DFT results

[r²SCAN+rVV10] SiCl3 adsorbed on bare Cu(111), coverage 1.14 per nm², intact: net Bader charge of the adsorbate = -0.23 e, Δφ upon adsorption = 0.22 eV, absolute Hirshfeld spin moment of the adsorbate = 0.00 μ_B
[rev-vdW-DF2] CH3CH adsorbed on Si-terminated ZrSi2(021) (axes c < a < b): net Bader charge of the adsorbate = -1.04 e, adsorbate-induced work function change, one adsorbate per 0.92 nm² = -0.24 eV, highest harmonic vibrational frequency of the adsorbate = 2986 cm^-1